Computed values

1. CaY4Pt5, (101) film, about 10 Å thick ({510} on the underlying cubic axes): r2SCAN meta-GGA work function 3.7 eV
2. Sn2Te3 (R-3m), sheet, 1 layer thick: HSE06 hybrid DFT (remark: doubtful) work function 4.9 eV
3. LaYInGa (F-43m), (110) slab, 10.5 Å thick film: r2SCAN meta-GGA work function 3.2 eV
4. Ti2NbAl5 (I4/mmm), (100) slab, 7.8 Å thick film: DFT (PBEsol) work function 4.3 eV